Calculated properties

crystal, symmetry, system, theory, result
(110)-oriented Pt3Cs2Te4 surface, "Fmmm, #69", film 6.0 angstroms in thickness, r2SCAN, mean distance to the nearest neighbour 2.830 Å; distance between the film's outermost nuclei 5.247 Å; shortest distance between two atoms 2.530 Å
Mg3VRh4, P4/mmm, "(110) surface, 6.5 Å film", r2SCAN, work function 4.39 eV
(11-20)-oriented Hf4C2AsTe surface, "P-6m2, #187", film 5.1 angstroms in thickness, HSE06, work function 3.81 eV
Al8TaTi3, "Amm2, #38", "Ag atom occupying a Ti lattice site (site 1 of 3), substitution level 1/9", r2SCAN, density of states within about 0.4 eV of the Fermi level 0.396 states/eV per atom